Q: What does rSCAN give for ZrPd6Bi in P4/mmm (remark: doubtful: it includes the strain energy of another functional's geometry)?
A: The energy of formation is -0.54 eV per atom.